Computed values

Task: estimate the r2SCAN+rVV10 with HSE06 band edges result for monolayer PtSe2 on Ni(100) (remark: this method failed a lab check: a barrier's change between two contacts, against spectra).
Answer: electron barrier 1.11 eV and hole barrier 0.627 eV

Q: What does r2SCAN+rVV10 give for rhombohedral RbLaO$_{2}$(10$\bar{1}$4) on a cubic Si(110) substrate, lattice match 2?
A: The work of separation is 0.850 J/m², the shortest distance across is 1.63 Å and the interface dipole is -2.52 eV.

Q: What does r2SCAN+rVV10 give for Fm-3m Pt(111) on P63/mmc Mg(0001), fit 2?
A: The work of separation is 3.71 J/m², the shortest distance across is 2.47 Å and the contact potential is 1.84 eV.

Q: What does r2SCAN+rVV10 give for tetragonal TiAl(110) on an orthorhombic Sc$_{2}$Te$_{3}$(001) substrate (remark: this method failed a lab check: work of separation)?
A: The work of separation is 1.11 J/m².

Q: What does r2SCAN+rVV10 give for orthorhombic Si$_{2}$CN$_{4}$(100) on an orthorhombic Sr$_{3}$GeO(010) substrate?
A: The work of separation is 1.79 J/m², the shortest distance across is 1.62 Å and the interface dipole is 2.11 eV.

Task: estimate the r2SCAN+rVV10 with HSE06 band edges result for the tetragonal CaO$_{2}$(001)/cubic CaO(100) heterojunction.
Answer: valence offset (film less substrate) 0.109 eV

Q: What does r2SCAN+rVV10 with HSE06 band edges give for an orthorhombic HfSi(210)/trigonal SiO$_{2}$(10$\bar{1}$0) stack (remark: this method failed a lab check: a barrier's change between two metals on one substrate)?
A: The electron barrier is 2.82 eV and the hole barrier is 5.04 eV.

Q: What does r2SCAN+rVV10 give for F-43m AlP(110) on I41/a CaMoO4(001)?
A: The work of separation is 0.957 J/m², the shortest distance across is 1.84 Å and the interface dipole is 0.835 eV.

Q: What does r2SCAN+rVV10 give for hexagonal TiSe(10$\bar{1}$0) on a cubic Mo$_{3}$Si(100) substrate?
A: The work of separation is 2.45 J/m², the shortest distance across is 2.47 Å and the contact potential is -0.0599 eV.

Q: What does r2SCAN+rVV10 with HSE06 band edges give for the monoclinic SrNb$_{2}$O$_{6}$(101)/tetragonal CuAlS$_{2}$(101) heterojunction?
A: The valence offset (film less substrate) is -3.29 eV and the conduction offset (film less substrate) is -1.92 eV.

Task: estimate the r2SCAN+rVV10 result for monoclinic ScAl$_{3}$N$_{4}$(010) [wurtzite (11-20)] on a hexagonal GaN(11$\bar{2}$0) substrate.
Answer: work of separation 4.29 J/m², shortest distance across 1.90 Å and interface dipole -1.29 eV

Q: What does r2SCAN+rVV10 with HSE06 band edges give for the hexagonal CaIn$_{2}$P$_{2}$(0001)/rhombohedral UO$_{2}$F$_{2}$(0001) heterojunction?
A: The valence offset (film less substrate) is 2.30 eV and the conduction offset (film less substrate) is -0.867 eV.